Crystal; Symmetry; Case; Functional; Average outward displacement of the defect's nearest neighbors [angstrom]; Largest displacement magnitude among host-lattice atoms [angstrom]
Ba1 In2 Sb1; P4mm, tetragonal; neutral v(Sb) center, 32-atom host supercell; r2SCAN; -0.067; 0.147